First-principles data

Task: estimate the scalar-relativistic MP2 result for the Rh–Re pair (neutral atoms, isolated) (lowest electronic state found, head-on collision, vs. center-of-mass energy) (remark: not checked against measurements; lacks spin-orbit coupling, which matters here).
Answer: minimum internuclear distance at a collision energy of 30 eV 1.386 Å and minimum internuclear distance at a collision energy of 100 eV 1.168 Å

Task: estimate the scalar-relativistic Hartree-Fock result for the Lu–Os pair (neutral atoms, isolated) (lowest electronic state found, head-on collision, vs. center-of-mass energy) (remark: not checked against measurements; lacks spin-orbit coupling, which matters here).
Answer: minimum internuclear distance at a collision energy of 3 eV 1.923 Å, minimum internuclear distance at a collision energy of 10 eV 1.669 Å, minimum internuclear distance at a collision energy of 30 eV 1.440 Å and minimum internuclear distance at a collision energy of 100 eV 1.194 Å

Q: What does scalar-relativistic r²SCAN give for the S–Y pair (neutral atoms, isolated) (lowest electronic state found, head-on collision, vs. center-of-mass energy) (remark: not checked against measurements)?
A: The minimum internuclear distance at a collision energy of 1 eV is 1.718 Å, the minimum internuclear distance at a collision energy of 3 eV is 1.665 Å, the minimum internuclear distance at a collision energy of 10 eV is 1.533 Å, the minimum internuclear distance at a collision energy of 30 eV is 1.321 Å, the minimum internuclear distance at a collision energy of 100 eV is 1.041 Å and the minimum internuclear distance at a collision energy of 300 eV is 0.782 Å.

Task: estimate the scalar-relativistic Hartree-Fock result for the W–Os pair (neutral atoms, isolated) (lowest electronic state found, head-on collision, vs. center-of-mass energy) (remark: not checked against measurements; lacks spin-orbit coupling, which matters here).
Answer: minimum internuclear distance at a collision energy of 3 eV 1.933 Å, minimum internuclear distance at a collision energy of 10 eV 1.675 Å, minimum internuclear distance at a collision energy of 30 eV 1.448 Å and minimum internuclear distance at a collision energy of 100 eV 1.206 Å

Task: estimate the scalar-relativistic r²SCAN result for the B–Se pair (neutral atoms, isolated) (lowest electronic state found, head-on collision, vs. center-of-mass energy) (remark: not checked against measurements).
Answer: minimum internuclear distance at a collision energy of 1000 eV 0.3524 Å and minimum internuclear distance at a collision energy of 3000 eV 0.2111 Å

Task: estimate the scalar-relativistic PBE0 result for the He–Al pair (neutral atoms, isolated) (lowest electronic state found, head-on collision, vs. center-of-mass energy) (remark: not checked against measurements).
Answer: minimum internuclear distance at a collision energy of 1000 eV 0.1589 Å and minimum internuclear distance at a collision energy of 3000 eV 0.0783 Å

Task: estimate the scalar-relativistic MP2 result for the N–Nb pair (neutral atoms, isolated) (lowest electronic state found, head-on collision, vs. center-of-mass energy) (remark: not checked against measurements).
Answer: minimum internuclear distance at a collision energy of 1 eV 1.265 Å, minimum internuclear distance at a collision energy of 3 eV 1.232 Å, minimum internuclear distance at a collision energy of 10 eV 1.146 Å, minimum internuclear distance at a collision energy of 30 eV 1.011 Å, minimum internuclear distance at a collision energy of 300 eV 0.627 Å and minimum internuclear distance at a collision energy of 1000 eV 0.4176 Å

Task: estimate the scalar-relativistic MP2 result for the Cr–Te pair (neutral atoms, isolated) (lowest electronic state found, head-on collision, vs. center-of-mass energy) (remark: not checked against measurements).
Answer: minimum internuclear distance at a collision energy of 1 eV 1.933 Å, minimum internuclear distance at a collision energy of 3 eV 1.837 Å, minimum internuclear distance at a collision energy of 10 eV 1.645 Å, minimum internuclear distance at a collision energy of 30 eV 1.409 Å and minimum internuclear distance at a collision energy of 100 eV 1.123 Å

Task: estimate the scalar-relativistic ωB97M-V result for the Mn–Tc pair (neutral atoms, isolated) (lowest electronic state found, head-on collision, vs. center-of-mass energy) (remark: not checked against measurements).
Answer: minimum internuclear distance at a collision energy of 1 eV 1.872 Å, minimum internuclear distance at a collision energy of 3 eV 1.600 Å, minimum internuclear distance at a collision energy of 10 eV 1.395 Å, minimum internuclear distance at a collision energy of 30 eV 1.216 Å, minimum internuclear distance at a collision energy of 100 eV 0.996 Å and minimum internuclear distance at a collision energy of 300 eV 0.796 Å

Q: What does scalar-relativistic Hartree-Fock give for the Sr–Bi pair (neutral atoms, isolated) (lowest electronic state found, head-on collision, vs. center-of-mass energy) (remark: not checked against measurements; lacks spin-orbit coupling, which matters here)?
A: The minimum internuclear distance at a collision energy of 1 eV is 2.666 Å, the minimum internuclear distance at a collision energy of 3 eV is 2.395 Å, the minimum internuclear distance at a collision energy of 10 eV is 1.995 Å, the minimum internuclear distance at a collision energy of 30 eV is 1.645 Å, the minimum internuclear distance at a collision energy of 100 eV is 1.291 Å and the minimum internuclear distance at a collision energy of 300 eV is 1.001 Å.

Task: estimate the scalar-relativistic LDA result for the Ni–Xe pair (neutral atoms, isolated) (lowest electronic state found, head-on collision, vs. center-of-mass energy) (remark: not checked against measurements).
Answer: minimum internuclear distance at a collision energy of 1 eV 1.853 Å, minimum internuclear distance at a collision energy of 3 eV 1.742 Å, minimum internuclear distance at a collision energy of 10 eV 1.557 Å, minimum internuclear distance at a collision energy of 30 eV 1.341 Å, minimum internuclear distance at a collision energy of 100 eV 1.087 Å and minimum internuclear distance at a collision energy of 300 eV 0.867 Å

Q: What does scalar-relativistic PBE0 give for the Rb–Ag pair (neutral atoms, isolated) (lowest electronic state found, head-on collision, vs. center-of-mass energy) (remark: not checked against measurements)?
A: The minimum internuclear distance at a collision energy of 1 eV is 2.154 Å, the minimum internuclear distance at a collision energy of 3 eV is 1.976 Å, the minimum internuclear distance at a collision energy of 10 eV is 1.707 Å, the minimum internuclear distance at a collision energy of 30 eV is 1.441 Å, the minimum internuclear distance at a collision energy of 100 eV is 1.153 Å and the minimum internuclear distance at a collision energy of 300 eV is 0.915 Å.

Task: estimate the scalar-relativistic MP2 result for an isolated pair of neutral Ge and La atoms (lowest electronic state found, head-on collision, by centre-of-mass energy) (remark: not checked against measurements; less sure, as one determinant describes the pair poorly).
Answer: minimum internuclear distance at a collision energy of 10 eV 1.704 Å and minimum internuclear distance at a collision energy of 30 eV 1.473 Å

Q: What does scalar-relativistic Hartree-Fock give for an isolated pair of neutral In and Pt atoms (lowest electronic state found, head-on collision, by centre-of-mass energy) (remark: not checked against measurements; lacks spin-orbit coupling, which matters here)?
A: The minimum internuclear distance at a collision energy of 1 eV is 2.062 Å, the minimum internuclear distance at a collision energy of 3 eV is 1.973 Å, the minimum internuclear distance at a collision energy of 10 eV is 1.769 Å, the minimum internuclear distance at a collision energy of 30 eV is 1.543 Å, the minimum internuclear distance at a collision energy of 100 eV is 1.264 Å and the minimum internuclear distance at a collision energy of 300 eV is 1.006 Å.

Q: What does scalar-relativistic Hartree-Fock give for the Rh–Os pair (neutral atoms, isolated) (lowest electronic state found, head-on collision, vs. center-of-mass energy) (remark: not checked against measurements; lacks spin-orbit coupling, which matters here)?
A: The minimum internuclear distance at a collision energy of 3 eV is 1.976 Å, the minimum internuclear distance at a collision energy of 10 eV is 1.688 Å, the minimum internuclear distance at a collision energy of 30 eV is 1.425 Å and the minimum internuclear distance at a collision energy of 100 eV is 1.178 Å.

Task: estimate the scalar-relativistic CCSD(T) result for the O–Cu pair (neutral atoms, isolated) (lowest electronic state found, head-on collision, vs. center-of-mass energy) (remark: not checked against measurements).
Answer: minimum internuclear distance at a collision energy of 1 eV 1.325 Å, minimum internuclear distance at a collision energy of 3 eV 1.267 Å, minimum internuclear distance at a collision energy of 10 eV 1.144 Å, minimum internuclear distance at a collision energy of 30 eV 0.974 Å, minimum internuclear distance at a collision energy of 100 eV 0.751 Å and minimum internuclear distance at a collision energy of 300 eV 0.559 Å

Task: estimate the scalar-relativistic r²SCAN result for the N–Si pair (neutral atoms, isolated) (lowest electronic state found, head-on collision, vs. center-of-mass energy) (remark: not checked against measurements; the basis may hold a barely bound electron too tightly).
Answer: minimum internuclear distance at a collision energy of 3000 eV 0.1746 Å

Task: estimate the scalar-relativistic CCSD(T) result for the O–Sb pair (neutral atoms, isolated) (lowest electronic state found, head-on collision, vs. center-of-mass energy) (remark: not checked against measurements).
Answer: minimum internuclear distance at a collision energy of 1 eV 1.454 Å, minimum internuclear distance at a collision energy of 3 eV 1.409 Å, minimum internuclear distance at a collision energy of 10 eV 1.304 Å, minimum internuclear distance at a collision energy of 30 eV 1.149 Å, minimum internuclear distance at a collision energy of 100 eV 0.919 Å and minimum internuclear distance at a collision energy of 300 eV 0.685 Å

Q: What does scalar-relativistic ωB97M-V give for the Ar–La pair (neutral atoms, isolated) (lowest electronic state found, head-on collision, vs. center-of-mass energy) (remark: not checked against measurements)?
A: The minimum internuclear distance at a collision energy of 1000 eV is 0.598 Å and the minimum internuclear distance at a collision energy of 3000 eV is 0.4094 Å.

Task: estimate the scalar-relativistic LDA result for the Be–Xe pair (neutral atoms, isolated) (lowest electronic state found, head-on collision, vs. center-of-mass energy) (remark: not checked against measurements).
Answer: minimum internuclear distance at a collision energy of 1 eV 2.251 Å, minimum internuclear distance at a collision energy of 3 eV 1.871 Å, minimum internuclear distance at a collision energy of 10 eV 1.498 Å, minimum internuclear distance at a collision energy of 30 eV 1.189 Å, minimum internuclear distance at a collision energy of 100 eV 0.852 Å and minimum internuclear distance at a collision energy of 300 eV 0.602 Å

Q: What does scalar-relativistic ωB97M-V give for the B–Ti pair (neutral atoms, isolated) (lowest electronic state found, head-on collision, vs. center-of-mass energy) (remark: not checked against measurements)?
A: The minimum internuclear distance at a collision energy of 1 eV is 1.397 Å, the minimum internuclear distance at a collision energy of 3 eV is 1.289 Å, the minimum internuclear distance at a collision energy of 10 eV is 1.106 Å, the minimum internuclear distance at a collision energy of 30 eV is 0.913 Å, the minimum internuclear distance at a collision energy of 100 eV is 0.699 Å and the minimum internuclear distance at a collision energy of 300 eV is 0.4959 Å.

Task: estimate the scalar-relativistic CCSD(T) result for the W–Hg pair (neutral atoms, isolated) (lowest electronic state found, head-on collision, vs. center-of-mass energy) (remark: not checked against measurements; lacks spin-orbit coupling, which matters here; less sure, as one determinant describes the pair poorly).
Answer: minimum internuclear distance at a collision energy of 10 eV 1.839 Å

Q: What does scalar-relativistic MP2 give for the Mn–Hf pair (neutral atoms, isolated) (lowest electronic state found, head-on collision, vs. center-of-mass energy) (remark: not checked against measurements)?
A: The minimum internuclear distance at a collision energy of 300 eV is 0.832 Å.

Q: What does scalar-relativistic CCSD(T) give for the Ge–Nb pair (neutral atoms, isolated) (lowest electronic state found, head-on collision, vs. center-of-mass energy) (remark: not checked against measurements)?
A: The minimum internuclear distance at a collision energy of 1 eV is 1.835 Å, the minimum internuclear distance at a collision energy of 3 eV is 1.752 Å, the minimum internuclear distance at a collision energy of 10 eV is 1.587 Å, the minimum internuclear distance at a collision energy of 30 eV is 1.365 Å, the minimum internuclear distance at a collision energy of 100 eV is 1.094 Å and the minimum internuclear distance at a collision energy of 300 eV is 0.844 Å.